| Crystal | Space group | Theory | Formation enthalpy [eV per atom] |
|---|---|---|---|
| Ga$_{3}$Zn$_{4}$AgY$_{2}$ | P-4m2 | DFT-r2SCAN | -0.4 |
| W$_{2}$VNbS$_{8}$ | Pmm2 | r2SCAN+rVV10 | -1.0 |
| Au$_{2}$Lu | I4/mmm | DFT-r2SCAN | -0.9 |
| KTlV2Br8 | R-3 | r2SCAN+U+rVV10 | -1.1 |